Ba₃ZrTi₂O₉ (Pmm2, No. 25), uniaxial [001] strain of +1% | r2SCAN | unit cell dimension a 4.070 Å | cell parameter along the b axis 12.07 Å | lattice constant c 4.201 Å | theoretical density 5.977 g/cm³ | mean nearest-neighbour distance 2.123 Å | shortest O–X distance (X in the first shell) 1.823 Å
CoPt2Ni (P3m1) | EAM (force field) | arithmetic mean of the Voigt and Reuss shear moduli 61.42 GPa | Hill Young's modulus EH 168.4 GPa | elastic modulus C11 309.6 GPa | elastic modulus C12 196.8 GPa | elastic modulus C13 161.6 GPa | elastic modulus C33 298.9 GPa